DFT results

At the r2SCAN+rVV10 level, the reaction AsH3(g) → AsH2* + H* (dissociative adsorption; AsH2 goes to the Ga atom and H to the Si atom) at the two atoms of one dimer (bare Si and bare Ga) on clean silicon (001) surface with a 2×1 reconstruction (lateral cell area of 2.36 nm²) (remark: not checked against measurements) shows an E_rxn (product vs. separated reactants) of -1.74 eV. At the rev-vdW-DF2 level, CH₃NH₂* → CH₂NH₂* + H* on Ni/Si-terminated NiSi(111) (remark: not checked against measurements) shows an energy of reaction with all species adsorbed separately of -0.24 eV. According to optB88-vdW//r2SCAN+rVV10, the reaction [C2H3O2]* + Ru(EtCp)(NC4H4) → EtCp* + [C2H3O2]Ru(NC4H4) (Ru(EtCp)(NC4H4) = (ethylcyclopentadienyl)(pyrrolyl)ruthenium) at a full inhibitor layer of acetic acid (bound by AcOH + OH* → C2H3O2* + H2O; 3.4 per nm²), less one molecule per cell, on a-SiO₂ (4.1 OH/nm²) (slab cell with a surface area of 1.45 nm²) (remark: not checked against measurements; one patch of a glass that a learned potential made; the slab has a lower form) has an energy of the adsorbed products relative to the separated reactants of 0.94 eV and an overall reaction energy, separated reactants to separated products of 2.62 eV. At the rev-vdW-DF2//r2SCAN+rVV10 level, the reaction O-H* + Ru(C6H6)(chd) → O-Ru(chd)(C6H6·H)* (Ru(C6H6)(chd) = (benzene)(1,3-cyclohexadiene)ruthenium) on a-TiO₂ (4.1 OH/nm²) (slab cell with a surface area of 1.46 nm²) (remark: not checked against measurements; one patch of a glass that a learned potential made) shows a reaction energy with the products still adsorbed and the surface annealed, referenced to the separated reactants of -0.84 eV. At the optB88-vdW//r2SCAN+rVV10 level, the reaction OH* + BuPO3H2 → O2P(OH)Bu* + H2O (BuPO3H2 = butylphosphonic acid) on Cu2O(100) with 5.6 bridging OH per nm² (a model of copper's native oxide) (1.43 nm² cell) (remark: not checked against measurements) shows an energy of the adsorbed products relative to the separated reactants of -1.08 eV, an overall reaction energy, separated reactants to separated products of -0.97 eV, a reaction energy including product desorption, relative to the separated reactants, with the surface annealed of -1.17 eV and a gaseous product desorption energy of 0.10 eV. At the RPBE//rev-vdW-DF2 level, the cleavage of adsorbed SiH₄ into adsorbed SiH₃ and one H adatom on the Si-terminated (021) face of TiSi₂ in the C49 structure (lattice constants ordered a < c < b) (remark: not checked against measurements) shows an energy of reaction with all species adsorbed separately of -1.04 eV. At the HSE06-D3(BJ)//r2SCAN+rVV10 level, the reaction Hf(NMe2)4 → HfC8H24N4(H)* (in which the surface's O-H bond parts, with what it took from the surface in brackets; Hf(NMe2)4 = tetrakis(dimethylamido)hafnium) at a full inhibitor layer of butylphosphonic acid (bound by BuPO3H2 + OH* → PC4H10O3* + H2O; 3.3 per nm²) on a-HfO₂ (6.7 OH/nm²) (slab cell with a surface area of 1.19 nm²) (remark: not checked against measurements; a product has no bond to the surface, and might desorb; one patch of a glass that a learned potential made) shows an energy of the adsorbed products relative to the separated reactants of 0.26 eV. According to RPBE//rev-vdW-DF2, the elementary step CH₃N(CH₃)CH₂CHN(CH₃)CH₃* + * → CH₃N(CH₃)CH₂CN(CH₃)CH₃* + H* on Ni(111) (remark: not checked against measurements) has an energy of reaction with all species adsorbed separately of -0.16 eV.